DFT results

Neutral Pt_Te (site 1 of 3) in Pt3Te5Se [No. 146] (36-site supercell, all Δμ = 0 relative to the elemental phases) was studied in GGA-PBE, where its formation energy E_f equals 1.08 eV.
Within GGA-PBEsol, a (0 1 0) slab of Sr2Ge (distrontium germanide) [No. 62] (5.1 Å slab) is found to have a surface energy γ of 0.47 J/m².